With r²SCAN+rVV10, we obtain for the (001) surface of Tl4As2O7 (C2/c) a γ_surf of 0.33 J/m².
With DFT (r2SCAN), we obtain for the (0001) surface of Fe5Ge (P-3m1) a work function Φ of 4.59 eV.
With r²SCAN+rVV10, we obtain for tetragonal GeIn₂Te₄ (I4̄) a crystal density of 5.33 g/cm^3, an E_hull (compound itself excluded from the hull) of 111 meV/atom and a cohesion energy of 2.98 eV atom⁻¹.
Calculations on the orthorhombic Ag₄In₉Y₁₁(110) surface (Cmmm) with DFT (r2SCAN) yield a γ_surf of 1.08 J/m².
Calculations on monoclinic Cu₂SiTe₃ (Cc) with perturbation theory (r²SCAN) yield an electronic relative permittivity εel provided to AMSET of 14.4.
With r²SCAN+rVV10, we obtain for the cubic O₈SnZr₃(211) surface (P4̄3m) a γ_surf of 1.63 J/m².
Calculations on the cubic GeNi₆Pr₁₂(111) surface (Im3̄) (spin-restricted) with DFT (r2SCAN) yield a work function Φ of 2.98 eV.
Calculations on pyrochlore Hf₂O₇Y₂ with PBE0 yield a calculated energy gap of 5.54 eV.